Simulation summary

We ran SCAN+rVV10 on rhombohedral FeCl₂F₆ in R3̄, rhombohedral (at 6 GPa) and found that its electronic DOS in a window of about ±0.2 eV centered on the Fermi energy is 0.550 states/eV per atom, its spin polarization near E_F is 99.96 % and its largest single-site spin moment (m_max) is 2.303 Bohr magnetons. When orthorhombic ordered Ge₀.₅Si₃.₅C in Imm2, orthorhombic (on the lattice of SnSi7C2) is calculated with DFT-HSE06, the electronic DOS in a window of about ±0.2 eV centered on the Fermi energy is 0.183 states/eV per atom. We ran DFT-r2SCAN on tetragonal chromium platinum palladium phosphide (CrPt₄PdP) in P4/mmm, tetragonal and found that its electronic DOS in a window of about ±0.2 eV centered on the Fermi energy is 0.703 states/eV per atom, its spin polarization near E_F is 77.47 % and its largest single-site spin moment (m_max) is 3.439 Bohr magnetons. When trigonal Ga₄NAs₃ in P3m1, trigonal (on the lattice of Ga4NP3) is calculated with TASK, the electronic DOS in a window of about ±0.2 eV centered on the Fermi energy is 0.034 states/eV per atom. When infinite-layer SrCuO₂ in P4/mmm, tetragonal (-2.4% biaxial strain in the (100) plane) is calculated with WC, the electronic DOS in a window of about ±0.2 eV centered on the Fermi energy is 0.181 states/eV per atom and the mean Fermi speed is 6.654 10⁵ m/s. We ran DFT-PBEsol on Cr3Si-type Nb₃Si (-2.4% biaxial strain in the (111) plane) and found that its electronic DOS in a window of about ±0.2 eV centered on the Fermi energy is 1.216 states/eV per atom, its E_strained − E_unstrained is 19.09 meV/atom and its average in-plane stress (σ_xx + σ_yy)/2 (tensile > 0) is -8.176 GPa. When orthorhombic titanium bismuth antimonide (Ti₂BiSb₃) in Fmm2, orthorhombic (-0.5% biaxial strain in the (001) plane) is calculated with HSEsol, the electronic DOS in a window of about ±0.2 eV centered on the Fermi energy is 0.210 states/eV per atom. We ran MS2 on rhombohedral InB₄NP₄ in R3m, rhombohedral (on the lattice of GaB4NP4) and found that its electronic DOS in a window of about ±0.2 eV centered on the Fermi energy is 0.223 states/eV per atom. We ran DFT-PBEsol on AsGa3N4 in Pmm2 (on the lattice of InGa3N4) and found that its electronic DOS in a window of about ±0.2 eV centered on the Fermi energy is 0.162 states/eV per atom. We ran DFT-r2SCAN on VCuCd2 in P4/mmm (on the lattice of VCuGa2) and found that its electronic DOS in a window of about ±0.2 eV centered on the Fermi energy is 0.448 states/eV per atom, its mean Fermi speed is 3.780 10⁵ m/s, its spin polarization near E_F is -63.70 % and its largest single-site spin moment (m_max) is 1.844 Bohr magnetons. When cubic VNi₇ intermetallic in Fm3̄m, cubic (+3% biaxial strain in the (001) plane) is calculated with DFT (LDA), the electronic DOS in a window of about ±0.2 eV centered on the Fermi energy is 1.324 states/eV per atom, the spin polarization near E_F is -22.51 % and the largest single-site spin moment (m_max) is 0.363 Bohr magnetons. When trigonal PtNiCu₂Al₆ intermetallic in P3m1, trigonal is calculated with revTPSS, the electronic DOS in a window of about ±0.2 eV centered on the Fermi energy is 0.196 states/eV per atom. When Hf2VTe6 in C2/m is calculated with AM05 (remark: doubtful: the run may have ended in a false, metastable or unconverged electronic or spin state), the electronic DOS in a window of about ±0.2 eV centered on the Fermi energy is 0.798 states/eV per atom and the largest single-site spin moment (m_max) is 0.000 Bohr magnetons. When orthorhombic WPt₂Co intermetallic in Cmcm, orthorhombic (at 6 GPa) is calculated with v2-sregTM, the electronic DOS in a window of about ±0.2 eV centered on the Fermi energy is 0.831 states/eV per atom, the spin polarization near E_F is -41.98 % and the largest single-site spin moment (m_max) is 0.695 Bohr magnetons. We ran DFT-PBEsol on rhombohedral magnesium lanthanum iron oxide (MgLa₂FeO₆) in R3̄, rhombohedral and found that its electronic DOS in a window of about ±0.2 eV centered on the Fermi energy is 0.521 states/eV per atom, its spin polarization near E_F is -100 % and its largest single-site spin moment (m_max) is 1.666 Bohr magnetons. We ran DFT (LDA) on tetragonal barium iron fluoride (Ba₂FeF₆) in I4/mmm, tetragonal and found that its electronic DOS in a window of about ±0.2 eV centered on the Fermi energy is 0.597 states/eV per atom, its spin polarization near E_F is -100 % and its largest single-site spin moment (m_max) is 3.605 Bohr magnetons. In the lab, it shows an ordered moment of 3.46 μB (for Fe, 4.2 K). We ran DFT (LDA) on trigonal titanium zirconium platinum sulfide (TiZrPtS₆) in P3m1, trigonal (at 3 GPa) and found that its electronic DOS in a window of about ±0.2 eV centered on the Fermi energy is 0.175 states/eV per atom. We ran SCAN on trigonal titanium zirconium tantalum selenide (TiZrTaSe₆) in P3m1, trigonal (+1.5% biaxial strain in the (0001) plane) and found that its electronic DOS in a window of about ±0.2 eV centered on the Fermi energy is 0.384 states/eV per atom. We ran DFT-r2SCAN on hexagonal manganese rhodium phosphide (MnRhP) in P6̄2m, hexagonal and found that its electronic DOS in a window of about ±0.2 eV centered on the Fermi energy is 0.423 states/eV per atom, its spin polarization near E_F is -40.97 %, its Voigt–Reuss–Hill shear modulus is 76.11 GPa, its modulus of elasticity (Hill average) is 198.0 GPa, its C11 is 279.2 GPa and its C12 is 135.4 GPa. We ran SCAN+rVV10 on Ni7Ge in Fm-3m and found that its electronic DOS in a window of about ±0.2 eV centered on the Fermi energy is 0.661 states/eV per atom, its spin polarization near E_F is -53.19 % and its largest single-site spin moment (m_max) is 0.816 Bohr magnetons. When tetragonal YCrCo₆ intermetallic in P4/mmm, tetragonal is calculated with N12 (remark: doubtful), the electronic DOS in a window of about ±0.2 eV centered on the Fermi energy is 1.245 states/eV per atom, the spin polarization near E_F is -50.48 % and the largest single-site spin moment (m_max) is 1.181 Bohr magnetons. When tetragonal CoPd₂Ni₂ intermetallic in I4mm, tetragonal is calculated with DFT-HSE06, the electronic DOS in a window of about ±0.2 eV centered on the Fermi energy is 0.442 states/eV per atom, the spin polarization near E_F is -52.67 % and the largest single-site spin moment (m_max) is 2.257 Bohr magnetons. We ran DFT-HSE06 on trigonal hafnium zirconium tin telluride (HfZrSnTe₆) in P3m1, trigonal (-0.8% biaxial strain in the (11-20) plane) and found that its electronic DOS in a window of about ±0.2 eV centered on the Fermi energy is 0.124 states/eV per atom. We ran DFT-PBEsol on SiC in P-4m2 (-1% biaxial strain in the (001) plane) and found that its electronic DOS in a window of about ±0.2 eV centered on the Fermi energy is 0.217 states/eV per atom. When tetragonal SrMoPO₂ in P4/mmm, tetragonal is calculated with DFT (LDA), the electronic DOS in a window of about ±0.2 eV centered on the Fermi energy is 0.329 states/eV per atom. We ran DFT (LDA) on monoclinic TaTi₂S₂Se₄ in Cm, monoclinic (-1% biaxial strain in the (001) plane) and found that its electronic DOS in a window of about ±0.2 eV centered on the Fermi energy is 0.447 states/eV per atom. When cubic tantalum tungsten silicide (Ta₆WSi) in Pm3̄, cubic is calculated with optB88-vdW, the electronic DOS in a window of about ±0.2 eV centered on the Fermi energy is 0.797 states/eV per atom. When tetragonal RePt₆Zn intermetallic in P4/mmm, tetragonal is calculated with DFT-r2SCAN, the electronic DOS in a window of about ±0.2 eV centered on the Fermi energy is 0.721 states/eV per atom. When χ-WCo₃ (+2.4% biaxial strain in the (0001) plane, other dimensions held) is calculated with DFT-HSE06, the electronic DOS in a window of about ±0.2 eV centered on the Fermi energy is 0.556 states/eV per atom, the spin polarization near E_F is -28.04 % and the largest single-site spin moment (m_max) is 1.575 Bohr magnetons. When hexagonal MnNi₆Mg intermetallic in P6̄m2, hexagonal is calculated with r2SCAN-L, the electronic DOS in a window of about ±0.2 eV centered on the Fermi energy is 0.806 states/eV per atom, the spin polarization near E_F is -49.70 % and the largest single-site spin moment (m_max) is 3.444 Bohr magnetons. We ran DFT-HSE06 on hexagonal RhCo₇ intermetallic in P6̄m2, hexagonal and found that its electronic DOS in a window of about ±0.2 eV centered on the Fermi energy is 0.243 states/eV per atom, its spin polarization near E_F is -27.57 % and its largest single-site spin moment (m_max) is 2.102 Bohr magnetons. We ran DFT-r2SCAN on orthorhombic ordered In₀.₅Ga₀.₅Sb in Cmmm, orthorhombic (remark: doubtful: it relaxed to a cell whose proportions differ from the given one's by over 8%) and found that its electronic DOS in a window of about ±0.2 eV centered on the Fermi energy is 0.477 states/eV per atom.